DFT results

Within DFT-r2SCAN, NbWTi2O8 in Pm (-1.5% biaxial strain in the (001) plane) is found to have a density of states within about 0.4 eV of the Fermi level of 0.386 states/eV per atom, an energy relative to the unstrained cell of 4.505 meV/atom and a mean in-plane stress, positive in tension of -4.503 GPa.
Within vdW-DF-cx, NiCo$_3$RuSi$_{10}$ in Cm, no. 8 (under 4 GPa) (remark: doubtful: the cells may differ in a second way, such as a distortion that only some of them made, so their differences needn't come from the stated change) is found to have a density of states within about 0.4 eV of the Fermi level of 0.286 states/eV per atom.
Ti$_2$NbHf$_3$N$_6$ in C2/m, no. 12 was studied in LAK, where its density of states within about 0.4 eV of the Fermi level equals 0.409 states/eV per atom.
AlMo$_3$C$_2$ in P6$_3$/mmc, no. 194 was studied in DFT (LDA), where its density of states within about 0.4 eV of the Fermi level equals 0.699 states/eV per atom.
Within DFT-PBEsol, Al$_2$In$_4$N$_3$As$_3$ in Pmm2, no. 25 (-2% (001) biaxial strain) is found to have a density of states within about 0.4 eV of the Fermi level of 0.199 states/eV per atom and a mean in-plane stress, positive in tension of -1.779 GPa.
Ti$_2$TaZrSi$_4$ in Pmmm, no. 47 was studied in DFT-PBE, where its density of states within about 0.4 eV of the Fermi level equals 0.546 states/eV per atom.
Within PW91, Ti$_3$HfSi$_4$ in Pmn2$_1$, no. 31 (-1.5% (001) biaxial strain) (remark: doubtful: the average over energy may be far from the value at the Fermi level itself, and can even change the other way) is found to have a density of states within about 0.4 eV of the Fermi level of 0.382 states/eV per atom.
Ni$_5$Te$_8$ in P-3m1, no. 164 (at the lattice parameters of Cr$_5$Te$_8$) was studied in DFT-PBE, where its density of states within about 0.4 eV of the Fermi level equals 0.651 states/eV per atom.
Within DFT-PBE, C14 SrMg2 in P63/mmc is found to have a density of states within about 0.4 eV of the Fermi level of 0.740 states/eV per atom.
Co$_6$HfGe$_6$ in P6/mmm, no. 191 (uniaxial [11-20] strain of +1%) was studied in DFT-PBE, where its density of states within about 0.4 eV of the Fermi level equals 0.682 states/eV per atom.
Within DFT-PBEsol, MgAg2SiTe4 in Ama2 (remark: doubtful) is found to have a density of states within about 0.4 eV of the Fermi level of 0.318 states/eV per atom.
Within DFT (LDA), Ge$_6$Si$_5$C in P3m1, no. 156 is found to have a density of states within about 0.4 eV of the Fermi level of 0.105 states/eV per atom.
Within r²SCAN+D3(BJ), Sn$_2$Te$_3$S in Cm, no. 8 is found to have a density of states within about 0.4 eV of the Fermi level of 0.327 states/eV per atom.
Within DFT (LDA), Sn$_2$VHfS$_8$ in C2/m, no. 12 is found to have a density of states within about 0.4 eV of the Fermi level of 0.409 states/eV per atom, a spin polarisation near the Fermi level of 38.15 % and a largest spin moment on one atom of 0.745 μB.
VReS4 in P-3m1 was studied in DFT-PBE, where its density of states within about 0.4 eV of the Fermi level equals 0.695 states/eV per atom, its spin polarisation near the Fermi level equals -5.76 % and its largest spin moment on one atom equals 0.458 μB.
Within rev-vdW-DF2, InAuO in P-42m is found to have a density of states within about 0.4 eV of the Fermi level of 0.215 states/eV per atom.
Hf$_5$C$_5$O$_2$ in C2/m, no. 12 (at the lattice parameters of Hf$_5$N$_5$O$_2$) was studied in DFT (LDA), where its density of states within about 0.4 eV of the Fermi level equals 0.229 states/eV per atom.
CSi2 in P3m1 was studied in DFT-PBEsol, where its density of states within about 0.4 eV of the Fermi level equals 0.152 states/eV per atom.
Within DFT (LDA), WTe$_2$ in Pmn2$_1$, no. 31 ((001) in-plane biaxial strain of -3.6%, no out-of-plane cell relaxation) is found to have a density of states within about 0.4 eV of the Fermi level of 0.265 states/eV per atom.
SbBr$_4$ in Cmmm, no. 65 was studied in PBE+D3(BJ) (remark: doubtful), where its density of states within about 0.4 eV of the Fermi level equals 0.247 states/eV per atom.
Al$_7$CoTi$_4$ in Imm2, no. 44 ((001) in-plane biaxial strain of -4.5%, no out-of-plane cell relaxation) was studied in SCAN, where its density of states within about 0.4 eV of the Fermi level equals 0.505 states/eV per atom.
Au4Ga4SSe7 in P3m1 was studied in DFT (LDA), where its density of states within about 0.4 eV of the Fermi level equals 0.341 states/eV per atom.
ZrHfCN in Cm, no. 8 was studied in DFT-PBE, where its density of states within about 0.4 eV of the Fermi level equals 0.321 states/eV per atom and its energy relative to the Pmm2 order equals 17.77 meV/atom.
Pt$_8$GeSi$_7$ in Cm, no. 8 was studied in DFT-PBE, where its density of states within about 0.4 eV of the Fermi level equals 0.263 states/eV per atom.